r²SCAN+rVV10 predicts that the band of the O-H stretch of hydrogen-bonded OH bonded to Si (the lower in wavenumber of 2 such; one mode per cell) at the reacting site before the step (O)2Hf(NEtMe)2* + H2O → (O)2Hf(NEtMe)(OH)* + HNEtMe (earlier: Hf(NEtMe)4 binds at O-H and loses NEtMe as HNEtMe, then the grafted group loses NEtMe as HNEtMe to another O-H) on amorphous SiO2 surface model (OH coverage = 4.1 nm⁻²) (simulation cell of 1.5 nm²) (remark: not checked against measurements; one small patch, and a learned potential made the glass) has an infrared intensity (per cell, field normal to the surface) of 0.5 km/mol.
DFT (r2SCAN) gives an O atom (bonded to 4 Zn; 3.55 Å from the defect) at an O vacancy holding one H (charge +1; as H on metal; the missing O was bonded to 1 In and 3 Zn; nearest metals Zn at 2.0 Å, Zn at 2.2 Å, In at 2.6 Å, Zn at 2.7 Å and Zn at 3.2 Å) in amorphous In-Zn-O with In:Zn = 1:5 (remark: not checked against measurements; a learned potential made the glass; without the cell's charged background, about 0.2 eV higher per unit of positive charge; with the core hole its sign may differ) an initial-state O 1s binding-energy shift (relative to its element's mean in the defect-free film) of 0.10 eV and an initial-state O 1s binding-energy shift (relative to the same atom without the defect) of 0.08 eV.
DFT (r2SCAN) gives an O vacancy near the interface of SiO2 on Si3N4 (model 2) (2-coordinated site (all Si) in amorphous SiO2, 3.2 Å away from interface 1) (remark: one site in one model; one charge is only metastable; the same calculation in HSE06 missed its lab check) a transition level above valence band of amorphous Si3N4 (+2/0) of -0.54 eV and a transition level above valence band of amorphous Si3N4 (+1/0) of -1.18 eV.
PBEsol on r²SCAN geometries predicts that one impact of a neutral 25 eV Xe atom on Cl-terminated Si0.5Ge0.5(100)-(2×1) (one Cl per dimer atom) (normal incidence aimed 0.53 Å from Cl and 1.22 Å from Ge, the first 2.0 Å above the top and the second at the top, slab at 0 K) (remark: not checked against measurements; a longer run might end differently; the slab is thin for this impact; one trajectory, not a mean) has a lasting energy change (of the relaxed slab and whatever left it, at rest, over the untouched slab and the free projectile) of 3.90 eV.
DFT-PBEsol predicts that the band of the S-H stretch of weakly hydrogen-bonded SH bonded to Ge (3 modes per cell) on fully passivated Ge(100)-2×1 with one SH on each dimer atom along one side of the row and one H on each along the other (simulation cell of 1.3 nm²) has a harmonic wavenumber (intensity-weighted mean) of 2457 cm-1.
DFT (r2SCAN) predicts that interstitial Ar diffusion in 3C-gallium monophosphide (path: the lowest for long-range travel, charge 0) (remark: not checked against measurements) has a lowest principal value of the saddle's elastic dipole less the ground state's orientation average (positive if it expands the crystal) of -4.6 eV, a middle principal value of the saddle's elastic dipole less the ground state's orientation average (positive if it expands the crystal) of -3.0 eV and a highest principal value of the saddle's elastic dipole less the ground state's orientation average (positive if it expands the crystal) of 12.2 eV.
TASK gives a V_O–S pair near the orthorhombic Hf0.5Zr0.5O2(100)/amorphous SiO2 heterointerface (depth into orthorhombic Hf0.5Zr0.5O2 from interface 1: 0.3 Å) (remark: one site in one model; the defect moves or rebonds away from this site; includes a wider rearrangement of the stack; its depth differs with its charge; the same calculation in HSE06 missed its lab check) a transition level above valence band of orthorhombic Hf0.5Zr0.5O2 (+4/+2) of 1.78 eV.
DD-PBE0 on HSE06 geometries predicts that Be on In's site in bixbyite In2O3 (space group Ia-3) (charge 0, spin 1/2, on the In site with 6 O at a mean 2.19 Å, about C1 symmetry, nucleus: In with 6 O at 2.14 to 2.28 Å, 2.25 Å from the atom with the most spin) (remark: a lower, rearranged state exists) has a quadrupole coupling eQVzz/h of ¹¹⁵In of 176 MHz and a net spin on the atom (in its Voronoi cell) of -0.005 electrons.
DFT (r2SCAN) predicts that a Si vacancy with added 3 H near the interface of HfO2/SiO2 on Si(001) (3.0 Å into the Si from interface 1, the upper (001) face of Si against SiO2) (remark: one site in one model; the same calculation in HSE06 missed its lab check) has a transition level above valence band of Si (+1/0) of 0.07 eV and a transition level above valence band of Si (0/-1) of 0.72 eV.
PW6B95-D3(BJ)//ωB97X-D3(BJ) predicts that the pre-reaction complex for the gas-phase abstraction reaction Ga(C2H5)3 + CF3 → Ga(C2H4)(C2H5)2 + CHF3 (doublet state) (remark: not checked against measurements) has an enthalpy at 298 K relative to the separated reactants of -10.6 kJ/mol.
DFT (r2SCAN) gives the recoil ejection of HfF4 from the surface of rearranged form of amorphous HfO2 with F, then modified (O replaced by 2 F: 2.5 per nm²) (kick along the outward normal to the group HfF4 as a whole with ligands that it shared with its neighbours, which has 1 Hf-F, 1 Hf-O and 3 F-Hf bonds to the surface and whose Hf lies 1.86 Å below the highest atom, 1.19 nm² cell at 0 K) (remark: a learned potential made the glass) a mean Bader charge of the F bonded to it (before the kick) of -0.79 e, a mean Bader charge of the Hf bonded to it (before the kick) of 2.74 e and a mean Bader charge of the O bonded to it (before the kick) of -1.23 e.
hybrid DFT (HSE06) gives Be on Al's site next to a vacancy of Al in theta-Al2O3 (space group C2/m) (in the lowest form on its migration path) (remark: the pair may not be bound; a rival form or path lies close; not checked against measurements) a relaxation volume (charge -4, Fermi level at the valence band top) of -3.4 Å³ and a relaxation volume (charge -4, Fermi level at the conduction band bottom) of -32.5 Å³.
ωB97M-V/C-PCM//B3LYP-D4 gives the aqueous cleavage of the Si-N bond of Si(NH2)2(OH)-NHSiH3 (a cluster model of silicon nitride) by H3PO4 (3 further explicit waters, etchant at 1 mol/L, associative path) (remark: this method missed its lab check; probably overstates the barrier, as another protonated group would leave first; ωB97M-V's Si-N barriers are far below those from measured etch rates) a Gibbs energy barrier at 25 °C (largest rise from the reactants or any minimum reached first) of 65.2 kJ/mol and a log10 of the Eyring rate per bond in s⁻¹ (25 °C, 1 mol/L of etchant) of 1.4.
LAK on r²SCAN geometries gives an O atom (bonded to 1 In and 3 Zn; 3.85 Å from the defect) at interstitial H (charge -1; as a hydroxyl; nearest metals Zn at 2.5 Å, In at 2.8 Å, In at 3.0 Å, In at 3.1 Å and Zn at 3.2 Å) in amorphous In-Ga-Zn-O (In:Ga:Zn = 2:1:2) (remark: such values missed their lab check; a learned potential made the glass; metals trap two of the electrons, and in HSE06 such forms are almost never as stable as charge +1) a quadrupole coupling C_Q of ¹⁷O of 2.99 MHz.
r²SCAN with half a core hole gives a random O atom in low-density a-InGaZnO4 model with ρ = 4.75 g·cm⁻³ (no defects) (remark: such values missed their lab check; a learned potential made the glass) an onset of the O K-edge absorption (where the cross-section reaches 0.25 Mb, with 1 eV broadening, calibrated to ZnO's measured peak, mean over 64 sites) of 531.86 eV, an onset of the O K-edge absorption (where the cross-section reaches 0.25 Mb, with 1 eV broadening, calibrated to ZnO's measured peak, lowest of 64 sites) of 530.54 eV, an onset of the O K-edge absorption (where the cross-section reaches 0.25 Mb, with 1 eV broadening, calibrated to ZnO's measured peak, highest of 64 sites) of 533.46 eV, a scatter (1σ) of the onset of the O K-edge absorption (over 64 sites) of 0.59 eV, an onset of the O K-edge absorption (where the cross-section reaches 0.25 Mb, with 1 eV broadening, calibrated to ZnO's measured peak, mean over the 7 sites where it's bonded to 2 Ga and 1 Zn) of 532.67 eV and an onset of the O K-edge absorption (where the cross-section reaches 0.25 Mb, with 1 eV broadening, calibrated to ZnO's measured peak, mean over the 9 sites where it's bonded to 2 In and 1 Ga) of 531.54 eV.
hybrid DFT (HSE06) gives phosphorus on the silicon site near the HfO2/silicon(001) interface (distance from interface 1 0.4 Å, within Si, upper (001) face adjoining HfO2) (remark: one site in one model; includes a wider rearrangement of the stack; this method missed its lab check) a transition level above valence band of Si (+1/-1) of 1.01 eV.